Pb-doped 3C-SiC (F-43m) with 3.12% of the C sites substituted (1.5×10²¹ cm⁻³), periodic neutral impurities, r2SCAN lattice of the undoped host, spin-orbit coupling neglected / TASK on r2SCAN geometries (remark: not checked against measurements) / conduction band velocity renormalization v/v_undoped at the nominal Fermi level for one electron per dopant (corrected for Brillouin-zone folding) 1.02 / conduction-band unfolding weight at the nominal Fermi energy for one electron per impurity 75 % / site-projected CB weight on Pb (at the filling level for 1 electron/dopant) 5.9 % / percentage contribution of the replaced atom to the undoped conduction band, at the level it would fill to if each dopant gave one electron 0.9 %
InGaZnO4:Lu (R3m) at a doping concentration of 7.7×10²⁰ cm⁻³ (6.25% of In replaced), layered Ga/Zn ordering, periodically repeated neutral impurities, r2SCAN lattice of the pure host crystal, spin-orbit coupling not included / r2SCAN (remark: not checked against measurements) / conduction band velocity renormalization v/v_undoped at the nominal Fermi level for one electron per dopant (corrected for Brillouin-zone folding) 1 / conduction-band unfolding weight at the nominal Fermi energy for one electron per impurity 98 % / site-projected CB weight on Lu (at the filling level for 1 electron/dopant) 0.5 % / percentage contribution of the replaced atom to the undoped conduction band, at the level it would fill to if each dopant gave one electron 1.8 %
AlAs (F-43m) at 6.25% Te occupancy of the As site (1.4×10²¹ Te atoms per cm³), periodic neutral impurities, r2SCAN lattice of the undoped host, spin-orbit coupling neglected / TASK on r2SCAN geometries (remark: not checked against measurements) / Fermi velocity relative to that of the undoped band, corrected for supercell zone folding 1.04 / spectral weight of the unfolded band at the Fermi surface 94 % / projection of the band onto Te atoms at the Fermi surface 5.1 % / site-projected band weight at the Fermi surface (replaced atom, before doping) 2.4 %
La-doped InGaZnO4 (R3m, 11.1% of Ga sites substituted, 1.4×10²¹ cm⁻³), layered Ga/Zn ordering, periodically repeated neutral impurities, r2SCAN lattice of the pure host crystal, spin-orbit coupling not included / HSE06 on r2SCAN geometries (remark: not checked against measurements) / conduction band velocity renormalization v/v_undoped at the nominal Fermi level for one electron per dopant (corrected for Brillouin-zone folding) 1 / conduction-band unfolding weight at the nominal Fermi energy for one electron per impurity 91 % / site-projected CB weight on La (at the filling level for 1 electron/dopant) 1.3 % / percentage contribution of the replaced atom to the undoped conduction band, at the level it would fill to if each dopant gave one electron 1.8 %
3C-SiC (F-43m) with Pb on 6.25% of the Si sites (3.0×10²¹ cm⁻³), periodic array of neutral dopants, at the undoped r2SCAN lattice, no spin-orbit coupling / HSE06 on r2SCAN geometries (remark: not checked against measurements) / conduction band velocity renormalization v/v_undoped at the nominal Fermi level for one electron per dopant (corrected for Brillouin-zone folding) 0.97 / conduction-band unfolding weight at the nominal Fermi energy for one electron per impurity 95 % / site-projected CB weight on Pb (at the filling level for 1 electron/dopant) 6.4 % / percentage contribution of the replaced atom to the undoped conduction band, at the level it would fill to if each dopant gave one electron 4.7 %
InSb (F-43m) with Zn on 3.12% of the In sites (4.5×10²⁰ cm⁻³), periodic array of neutral dopants, at the undoped r2SCAN+rVV10 lattice, no spin-orbit coupling / r2SCAN (remark: not checked against measurements) / Fermi velocity relative to that of the undoped band, corrected for supercell zone folding 0.99 / spectral weight of the unfolded band at the Fermi surface 99 % / projection of the band onto Zn atoms at the Fermi surface 0.9 % / site-projected band weight at the Fermi surface (replaced atom, before doping) 0.7 %
hexagonal 2H-MoSe2 (P63/mmc) with Se sites 2.08% occupied by C (6.7×10²⁰ dopants/cm³), bulk layered host at its undoped r2SCAN+rVV10 lattice constants, regularly spaced neutral dopants, without spin-orbit effects / r2SCAN on r2SCAN+rVV10 geometries (remark: not checked against measurements) / normalized valence-band group velocity (to the undoped band), corrected for dopant-superlattice folding, at the one-hole-per-dopant level 0.73 / spectral weight kept by the valence band after unfolding, at the nominal EF for one hole per dopant 86 % / percentage of valence-band character on C at the hole Fermi level for one hole per dopant 1.0 % / original-atom share of the valence band before doping at the one-hole-per-dopant level 0.5 %
hexagonal 2H-WSe2 (P63/mmc) with Se sites 2.08% occupied by Ge (6.7×10²⁰ dopants/cm³), bulk layered host at its undoped r2SCAN+rVV10 lattice constants, regularly spaced neutral dopants, without spin-orbit effects / LAK on r2SCAN+rVV10 geometries (remark: not checked against measurements) / normalized valence-band group velocity (to the undoped band), corrected for dopant-superlattice folding, at the one-hole-per-dopant level 0.72 / spectral weight kept by the valence band after unfolding, at the nominal EF for one hole per dopant 63 % / percentage of valence-band character on Ge at the hole Fermi level for one hole per dopant 3.1 % / original-atom share of the valence band before doping at the one-hole-per-dopant level 0.5 %
BP (F-43m) at 6.25% C occupancy of the B site (2.7×10²¹ C atoms per cm³), periodic neutral impurities, r2SCAN lattice of the undoped host, spin-orbit coupling neglected / LAK on r2SCAN geometries (remark: not checked against measurements) / Fermi velocity relative to that of the undoped band, corrected for supercell zone folding 0.97 / spectral weight of the unfolded band at the Fermi surface 80 % / projection of the band onto C atoms at the Fermi surface 7.5 % / site-projected band weight at the Fermi surface (replaced atom, before doping) 2.3 %
hexagonal ZnO (P63mc) with P substituting for 6.25% of the Zn atoms (2.6×10²¹ cm⁻³), periodic neutral dopants, r2SCAN lattice of the undoped material, dopant site symmetry m, SOC not included / r2SCAN (remark: not checked against measurements) / Fermi velocity relative to that of the undoped band, corrected for supercell zone folding 0.88 / spectral weight of the unfolded band at the Fermi surface 71 % / projection of the band onto P atoms at the Fermi surface 4.1 % / site-projected band weight at the Fermi surface (replaced atom, before doping) 2.6 %
GaAlAs2 (P-4m2) with Cd on 6.25% of the Ga sites (6.8×10²⁰ cm⁻³), ordered alloy, periodic array of neutral dopants, at the undoped r2SCAN lattice, no spin-orbit coupling / r2SCAN (remark: not checked against measurements) / Fermi velocity relative to that of the undoped band, corrected for supercell zone folding 0.94 / spectral weight of the unfolded band at the Fermi surface 86 % / projection of the band onto Cd atoms at the Fermi surface 4.1 % / site-projected band weight at the Fermi surface (replaced atom, before doping) 0.9 %
BAs (F-43m) with C on 1.56% of the As sites (5.7×10²⁰ cm⁻³), periodic array of neutral dopants, at the undoped r2SCAN lattice, no spin-orbit coupling / LAK on r2SCAN geometries (remark: not checked against measurements) / Fermi velocity relative to that of the undoped band, corrected for supercell zone folding 0.99 / spectral weight of the unfolded band at the Fermi surface 98 % / projection of the band onto C atoms at the Fermi surface 1.1 % / site-projected band weight at the Fermi surface (replaced atom, before doping) 0.8 %
C-substituted InSb (F-43m, 6.25% C occupancy on the Sb site, 9.0×10²⁰ cm⁻³), non-SOC calculation, ordered array of charge-neutral dopants, undoped r2SCAN+rVV10 cell parameters / HSE06 on r2SCAN geometries (remark: not checked against measurements) / Fermi velocity relative to that of the undoped band, corrected for supercell zone folding 0.95 / spectral weight of the unfolded band at the Fermi surface 86 % / projection of the band onto C atoms at the Fermi surface 1.2 % / site-projected band weight at the Fermi surface (replaced atom, before doping) 4.9 %
La_Sr-doped cubic SrTiO3 (Pm-3m) at 12.5% Sr-site occupancy (2.1×10^21 cm^-3), periodic neutral impurities, r2SCAN lattice of the undoped host, spin-orbit coupling neglected / TASK on r2SCAN geometries (remark: not checked against measurements; forms that distort the whole host were lower) / Fermi velocity relative to that of the undoped band, corrected for supercell zone folding 0.96 / spectral weight of the unfolded band at the Fermi surface 99 % / projection of the band onto La atoms at the Fermi surface 0.9 % / site-projected band weight at the Fermi surface (replaced atom, before doping) 0.1 %
hexagonal ZnO (P63mc) with Ge substituting for 2.78% of the Zn atoms (1.2×10²¹ cm⁻³), periodically repeated neutral impurity with 3m point symmetry, at the pure host's r2SCAN lattice constants, SOC not included / r2SCAN (remark: not checked against measurements; another form is close in energy, and other methods may prefer it) / Fermi velocity relative to that of the undoped band, corrected for supercell zone folding 0.99 / spectral weight of the unfolded band at the Fermi surface 90 % / projection of the band onto Ge atoms at the Fermi surface 4.1 % / site-projected band weight at the Fermi surface (replaced atom, before doping) 1.2 %
P-substituted InAs (F-43m, 1.56% P occupancy on the As site, 2.8×10²⁰ cm⁻³), non-SOC calculation, ordered array of charge-neutral dopants, undoped r2SCAN+rVV10 cell parameters / r2SCAN (remark: not checked against measurements) / conduction band velocity renormalization v/v_undoped at the nominal Fermi level for one electron per dopant (corrected for Brillouin-zone folding) 1 / conduction-band unfolding weight at the nominal Fermi energy for one electron per impurity 100 % / site-projected CB weight on P (at the filling level for 1 electron/dopant) 0.8 % / percentage contribution of the replaced atom to the undoped conduction band, at the level it would fill to if each dopant gave one electron 0.6 %
Fd-3m Ge_(1−x)Mg_x with x = 1.56% (6.8×10²⁰ substitutional Mg atoms per cm³), neutral dopants on a regular lattice, r2SCAN cell of the dopant-free crystal, SOC off, L valley used for the CBM / r2SCAN (remark: not checked against measurements; the band is ill-defined at some k-points; the mass is rough, as the band is strongly mixed) / Fermi velocity relative to that of the undoped band, corrected for supercell zone folding 0.88
γ-InSe (R3m) with Ge on 3.12% of the In sites (5.3×10²⁰ cm⁻³), bulk layered crystal, periodic array of neutral dopants, site beside 3 Se and 1 In (in its layer's upper half, along z), at the undoped r2SCAN+rVV10 lattice, site symmetry 3m, no spin-orbit coupling / LAK on r2SCAN+rVV10 geometries (remark: not checked against measurements; another form is close in energy, and other methods may prefer it) / conduction band velocity renormalization v/v_undoped at the nominal Fermi level for one electron per dopant (corrected for Brillouin-zone folding) 0.93 / conduction-band unfolding weight at the nominal Fermi energy for one electron per impurity 94 % / site-projected CB weight on Ge (at the filling level for 1 electron/dopant) 2.5 % / percentage contribution of the replaced atom to the undoped conduction band, at the level it would fill to if each dopant gave one electron 1.3 %
InP (F-43m) at 6.25% Ga occupancy of the In site (1.2×10²¹ Ga atoms per cm³), non-SOC calculation, ordered array of charge-neutral dopants, undoped r2SCAN+rVV10 cell parameters / HSE06 on r2SCAN geometries (remark: not checked against measurements) / conduction band velocity renormalization v/v_undoped at the nominal Fermi level for one electron per dopant (corrected for Brillouin-zone folding) 1 / conduction-band unfolding weight at the nominal Fermi energy for one electron per impurity 96 % / site-projected CB weight on Ga (at the filling level for 1 electron/dopant) 4.9 % / percentage contribution of the replaced atom to the undoped conduction band, at the level it would fill to if each dopant gave one electron 3.5 %
Mg-substituted AlP (F-43m, 3.12% Mg occupancy on the Al site, 7.6×10²⁰ cm⁻³), periodic neutral impurities, r2SCAN lattice of the undoped host, spin-orbit coupling neglected / HSE06 on r2SCAN geometries (remark: not checked against measurements) / Fermi velocity relative to that of the undoped band, corrected for supercell zone folding 0.94 / spectral weight of the unfolded band at the Fermi surface 80 % / projection of the band onto Mg atoms at the Fermi surface 1.3 % / site-projected band weight at the Fermi surface (replaced atom, before doping) 0.5 %
rutile-phase GeO2 (space group P42/mnm) with 1.04% of the O atoms replaced by F (7.5×10²⁰ cm⁻³), periodic neutral impurities, r2SCAN lattice of the undoped host, spin-orbit coupling neglected / LAK on r2SCAN geometries (remark: not checked against measurements) / Fermi velocity relative to that of the undoped band, corrected for supercell zone folding 0.99 / spectral weight of the unfolded band at the Fermi surface 98 % / projection of the band onto F atoms at the Fermi surface 0.4 % / site-projected band weight at the Fermi surface (replaced atom, before doping) 0.4 %
P6_3mc AlN with a substitutional O_N concentration of 6.7×10²⁰ cm⁻³ (1.39% of N sites), periodic neutral impurities, r2SCAN lattice of the undoped host, spin-orbit coupling neglected / r2SCAN (remark: not checked against measurements) / Fermi velocity relative to that of the undoped band, corrected for supercell zone folding 0.79 / spectral weight of the unfolded band at the Fermi surface 73 % / projection of the band onto O atoms at the Fermi surface 4.8 % / site-projected band weight at the Fermi surface (replaced atom, before doping) 0.7 %
Ge-substituted InSb (F-43m, 3.12% Ge occupancy on the Sb site, 4.5×10²⁰ cm⁻³), non-SOC calculation, ordered array of charge-neutral dopants, undoped r2SCAN+rVV10 cell parameters / r2SCAN (remark: not checked against measurements) / Fermi velocity relative to that of the undoped band, corrected for supercell zone folding 1 / spectral weight of the unfolded band at the Fermi surface 98 % / projection of the band onto Ge atoms at the Fermi surface 2.8 % / site-projected band weight at the Fermi surface (replaced atom, before doping) 2.5 %
Si_Ti-doped cubic SrTiO3 (Pm-3m) at 12.5% Ti-site occupancy (2.1×10^21 cm^-3), periodic neutral impurities, r2SCAN lattice of the undoped host, spin-orbit coupling neglected / LAK on r2SCAN geometries (remark: not checked against measurements) / conduction band velocity renormalization v/v_undoped at the nominal Fermi level for one electron per dopant (corrected for Brillouin-zone folding) 0.93 / conduction-band unfolding weight at the nominal Fermi energy for one electron per impurity 89 % / site-projected CB weight on Si (at the filling level for 1 electron/dopant) 0.1 % / percentage contribution of the replaced atom to the undoped conduction band, at the level it would fill to if each dopant gave one electron 12 %
ZnSe (F-43m) with P on 3.12% of the Se sites (6.9×10²⁰ cm⁻³), periodic array of neutral dopants, at the undoped r2SCAN lattice, no spin-orbit coupling / HSE06 on r2SCAN geometries (remark: not checked against measurements) / Fermi velocity relative to that of the undoped band, corrected for supercell zone folding 0.99 / spectral weight of the unfolded band at the Fermi surface 77 % / projection of the band onto P atoms at the Fermi surface 12 % / site-projected band weight at the Fermi surface (replaced atom, before doping) 2.5 %
Fd-3m Ge_(1−x)Zn_x with x = 1.56% (6.8×10²⁰ substitutional Zn atoms per cm³), neutral dopants on a regular lattice, r2SCAN cell of the dopant-free crystal, SOC off, L valley used for the CBM / r2SCAN (remark: not checked against measurements) / Fermi velocity relative to that of the undoped band, corrected for supercell zone folding 0.99 / spectral weight of the unfolded band at the Fermi surface 74 % / projection of the band onto Zn atoms at the Fermi surface 5.9 % / site-projected band weight at the Fermi surface (replaced atom, before doping) 1.6 %
O-substituted AlP (F-43m, 1.56% O occupancy on the P site, 3.8×10²⁰ cm⁻³), periodically repeated neutral impurity with 3m point symmetry, at the pure host's r2SCAN lattice constants, SOC not included / TASK on r2SCAN geometries (remark: not checked against measurements) / conduction band velocity renormalization v/v_undoped at the nominal Fermi level for one electron per dopant (corrected for Brillouin-zone folding) 0.96 / conduction-band unfolding weight at the nominal Fermi energy for one electron per impurity 85 % / site-projected CB weight on O (at the filling level for 1 electron/dopant) 1.8 % / percentage contribution of the replaced atom to the undoped conduction band, at the level it would fill to if each dopant gave one electron 0.8 %
Si-substituted GaSb (F-43m, 1.56% Si occupancy on the Sb site, 2.7×10²⁰ cm⁻³), non-SOC calculation, ordered array of charge-neutral dopants, undoped r2SCAN+rVV10 cell parameters / LAK on r2SCAN geometries (remark: not checked against measurements) / Fermi velocity relative to that of the undoped band, corrected for supercell zone folding 0.99 / spectral weight of the unfolded band at the Fermi surface 99 % / projection of the band onto Si atoms at the Fermi surface 0.8 % / site-projected band weight at the Fermi surface (replaced atom, before doping) 1.2 %
In2O3 (Ia-3) doped on In sites at an atomic ratio P/(P + In) = 6.25% (1.9×10²¹ cm⁻³), ordered neutral dopants, site CN = 6 (O neighbors), undoped-host lattice (r2SCAN), site sym. 2, w/o SOC / LAK on r2SCAN geometries (remark: not checked against measurements; the host is distorted throughout the cell) / Fermi velocity relative to that of the undoped band, corrected for supercell zone folding 0.96 / spectral weight of the unfolded band at the Fermi surface 71 % / projection of the band onto P atoms at the Fermi surface 0.9 % / site-projected band weight at the Fermi surface (replaced atom, before doping) 3.3 %
Zn2SnO4 (P4122) doped to 1.5×10²¹ cm⁻³ with Ta on the Sn sublattice (12.5% of sites), periodic neutral impurities, r2SCAN lattice of the undoped host, spin-orbit coupling neglected / LAK on r2SCAN geometries (remark: not checked against measurements) / Fermi velocity relative to that of the undoped band, corrected for supercell zone folding 0.91 / spectral weight of the unfolded band at the Fermi surface 89 % / projection of the band onto Ta atoms at the Fermi surface 4.9 % / site-projected band weight at the Fermi surface (replaced atom, before doping) 2.8 %
hexagonal 2H-MoTe2 (P63/mmc) with Mo sites 2% occupied by V (2.6×10²⁰ dopants/cm³), bulk layered host at its undoped r2SCAN+rVV10 lattice constants, regularly spaced neutral dopants, without spin-orbit effects / LAK on r2SCAN+rVV10 geometries (remark: not checked against measurements; the mass is rough, as the band is strongly mixed) / Fermi velocity relative to that of the undoped band, corrected for supercell zone folding 0.87
hexagonal 2H-MoS2 (P63/mmc) with S sites 2.08% occupied by N (7.7×10²⁰ dopants/cm³), bulk layered host at its undoped r2SCAN+rVV10 lattice constants, regularly spaced neutral dopants, without spin-orbit effects / TASK on r2SCAN+rVV10 geometries (remark: not checked against measurements; the mass is rough, as the band is strongly mixed) / Fermi velocity relative to that of the undoped band, corrected for supercell zone folding 0.88